{"compound": "cobalt dichloride (CoCl2)", "system": "2D slab", "method": "HSE06 hybrid DFT", "VBM depth below vacuum [eV]": 7.80}
{"compound": "ordered Hf0.5Zr0.5S2", "system": "2D slab, biaxially strained in plane by -3%", "method": "PW91", "VBM depth below vacuum [eV]": 6.25}
{"compound": "SnBiInSe4", "system": "2D slab", "method": "DFT-LDA", "remark": "doubtful", "VBM depth below vacuum [eV]": 5.82}
{"compound": "molybdenum(III) chloride (MoCl3)", "system": "2D slab, biaxially strained in plane by +3.6%", "method": "DFT (PBE)", "remark": "doubtful", "VBM depth below vacuum [eV]": 5.23}
{"compound": "Hf2SnS5Se", "system": "sheet", "method": "SCAN", "VBM depth below vacuum [eV]": 6.62}
{"compound": "GeInSbTe4", "system": "2D slab", "method": "HSE06@PBE", "remark": "doubtful", "VBM depth below vacuum [eV]": 5.34}
{"compound": "Sn3PbO4", "system": "2D slab", "method": "optB86b-vdW", "remark": "doubtful", "VBM depth below vacuum [eV]": 5.58}
{"compound": "hafnium disulphide (HfS2)", "system": "2D slab", "method": "DFT-LDA", "VBM depth below vacuum [eV]": 6.41}
{"compound": "PTeBiSe2", "system": "sheet", "method": "r2SCAN meta-GGA", "remark": "doubtful", "VBM depth below vacuum [eV]": 4.90}
{"compound": "WSSe", "system": "2D slab", "method": "r²SCAN+SOC", "remark": "doubtful", "VBM depth below vacuum [eV]": 5.05}
{"compound": "Bi4S3Te3", "system": "sheet, +3% uniaxial strain in its plane, at right angles to a shortest lattice vector", "method": "DFT-LDA", "remark": "doubtful", "VBM depth below vacuum [eV]": 5.56}
{"compound": "ordered In0.5Ga0.5Te", "system": "2D slab", "method": "PBEsol+D3", "remark": "doubtful", "VBM depth below vacuum [eV]": 5.26}
{"compound": "WS2", "system": "sheet", "method": "DFT (PBE)", "VBM depth below vacuum [eV]": 5.72}
{"compound": "CaHgCl4", "system": "2D slab", "method": "HSE06@PBE", "VBM depth below vacuum [eV]": 8.69}
{"compound": "O3Br", "system": "2D slab", "method": "vdW-DF-C09", "VBM depth below vacuum [eV]": 8.14}
{"compound": "InGaSeTe", "system": "sheet", "method": "HSE06@PBE", "remark": "doubtful", "VBM depth below vacuum [eV]": 5.81}
{"compound": "SnPt2S2Te3Se", "system": "2D slab, ε = +2.4% along the shortest lattice translation, zero transverse strain", "method": "r²SCAN+rVV10", "remark": "doubtful", "VBM depth below vacuum [eV]": 5.60}
{"compound": "PbZnTe2", "system": "2D slab, biaxially strained in plane by -0.5%", "method": "DFT (PBE)", "remark": "doubtful", "VBM depth below vacuum [eV]": 5.46}
{"compound": "MoSeTe", "system": "2D slab, uniaxial Δa/a_0 = +1.5%, with a the shortest lattice vector", "method": "HSE06@PBE", "remark": "doubtful", "VBM depth below vacuum [eV]": 4.93}
{"compound": "ordered GaSe0.5S0.5", "system": "2D slab", "method": "DFT (PBE)", "remark": "doubtful", "VBM depth below vacuum [eV]": 6.13}
{"compound": "SnBiSbTe4", "system": "2D slab", "method": "DFT-LDA", "VBM depth below vacuum [eV]": 5.15}
{"compound": "Ge2AsP", "system": "sheet, +4.5% biaxial strain in its plane", "method": "DFT-LDA", "remark": "doubtful", "VBM depth below vacuum [eV]": 5.52}
{"compound": "BiSbTe3", "system": "2D slab, biaxially strained in plane by +3%", "method": "HSE06@PBE", "VBM depth below vacuum [eV]": 5.48}
{"compound": "ordered GeTe0.5Se0.5", "system": "2D slab, uniaxial Δa/a_0 = +2%, with a the shortest lattice vector", "method": "rSCAN", "remark": "doubtful", "VBM depth below vacuum [eV]": 4.68}